ordered Hf₀.₅Zr₀.₅O₂ [No. 7], complex formed by a lanthanum dopant on a zirconium site and an yttrium dopant on a hafnium site, polar orthorhombic phase, Hf and Zr in alternate (001) planes, charge -1, spin 1/2, about C1 symmetry, nucleus: Y with 7 O at 2.19 to 2.31 Å, part of the defect, 4.5 Å from the atom with the most spin; DD-PBE0 on HSE06 geometries (remark: this charge is never the stable one); spin-up minus spin-down electron count in the atom's Voronoi cell 0.000 electrons
cubic diamond (carbon), palladium substitutional, charge -1, spin 3/2, about Td symmetry, nucleus: Pd with 12 C at 1.87 to 2.58 Å, part of the defect and with the most spin; r²SCAN on HSE06 geometries; spin-up minus spin-down electron count in the atom's Voronoi cell 0.821 electrons
beta-silicon nitride [No. 176], palladium dopant on a silicon site, charge -3, spin 1/2, about C1 symmetry, nucleus: Si with 4 N at 1.65 to 1.77 Å, 3.22 Å from the atom with the most spin; PBEsol on HSE06 geometries; spin-up minus spin-down electron count in the atom's Voronoi cell 0.008 electrons
cubic Y2O3 [Ia-3], Si on Y's site next to Si on Y's site, charge +1, spin 1/2, on the Y site with 6 O at a mean 2.28 Å and the Y site with 6 O at a mean 2.28 Å, about C1 symmetry, nucleus: Y with 6 O at 2.25 to 2.81 Å, 3.82 Å from the atom with the most spin; HSE06 (remark: this charge is never the stable one); spin-up minus spin-down electron count in the atom's Voronoi cell 0.209 electrons; local s-channel spin population (PAW-sphere projection) 0.014 electrons; site-projected net spin of p character (PAW sphere) 0.041 electrons; d-projected spin magnetization within the atom's PAW sphere 0.087 electrons; f-projected spin magnetization within the atom's PAW sphere 0.003 electrons